crystal	functional	remark	result
P6/mmm YSi2(10-10) on P4/mmm FePd(001)	r2SCAN+rVV10	-	separation work 3.21 J/m^2; minimum interfacial distance 2.30 angstrom; contact potential difference V_CPD 0.113 eV
fcc Al(100)/hexagonal MnSb(10-10) interface	r2SCAN+rVV10	-	separation work 1.10 J/m^2; minimum interfacial distance 2.66 angstrom; contact potential difference V_CPD -0.327 eV
L12 NbIr3(100)/zinc-blende ZnTe(100) interface	r2SCAN+rVV10	this method failed a lab check: work of separation	separation work 2.59 J/m^2
Fm-3m SrO(100) on Pnma Cd2GeAs4(101), fit 2	r2SCAN+rVV10	-	separation work 0.559 J/m^2; minimum interfacial distance 2.19 angstrom; interface dipole potential -1.68 eV
Cr(110)/TaN-terminated ε-TaN-type TaN(0001) interface	r2SCAN+rVV10	-	ideal work of separation (W_sep) 3.56 J/m^2; work of adhesion (limited to the metal's work of cohesion) 3.56 J/m^2; contact angle 82.2 deg; interfacial distance 1.74 angstrom
fcc Pt(100)/cubic ScF3(100) interface	r2SCAN+rVV10	this method failed a lab check: work of separation	separation work 0.434 J/m^2
cubic Rb2O(111)/cubic RbH(100) interface, fit 2	r2SCAN+rVV10	-	separation work 0.262 J/m^2; minimum interfacial distance 2.86 angstrom; interface dipole potential -0.581 eV
antifluorite K2S(111)/hexagonal BN(0001) interface	r2SCAN+rVV10	-	separation work 0.224 J/m^2; minimum interfacial distance 3.10 angstrom; interface dipole potential -0.0858 eV
orthorhombic CaCl2(010)/cubic GaAs(100) interface	r2SCAN+rVV10	-	separation work 0.366 J/m^2; minimum interfacial distance 2.55 angstrom; interface dipole potential 0.555 eV
fcc Al(111)/tetragonal ZnF2(110) interface, fit 4	r2SCAN+rVV10	this method failed a lab check: work of separation	separation work 0.647 J/m^2
Cu(001) on Nb2O5(100) (B-type pentoxide structure)	r2SCAN+rVV10	this method failed a lab check: a work of adhesion's change between two substrates	ideal work of separation (W_sep) 1.06 J/m^2; work of adhesion (limited to the metal's work of cohesion) 1.06 J/m^2; contact angle 119 deg
cubic KCl(100)/monoclinic As2Se3(010) interface, fit 2	r2SCAN+rVV10	-	separation work 0.199 J/m^2; minimum interfacial distance 3.35 angstrom; interface dipole potential -0.296 eV
Fm-3m PbF2(111) on F-43m InP(111)A, fit 3	r2SCAN+rVV10	-	separation work 0.750 J/m^2; minimum interfacial distance 2.27 angstrom; interface dipole potential -0.394 eV
Fd-3m Si(110) on R-3m Ba3P2O8(0001)	r2SCAN+rVV10	-	separation work 0.226 J/m^2; minimum interfacial distance 3.55 angstrom; interface dipole potential 0.811 eV
P42/mnm MgF2(110) on P21 Te2O5(001), fit 2	r2SCAN+rVV10	-	separation work 0.750 J/m^2; minimum interfacial distance 1.98 angstrom; interface dipole potential 0.841 eV
Fm-3m Mg2Si(110) on F-43m GaSb(110)	r2SCAN+rVV10	-	separation work 1.47 J/m^2; minimum interfacial distance 2.49 angstrom; interface dipole potential -0.618 eV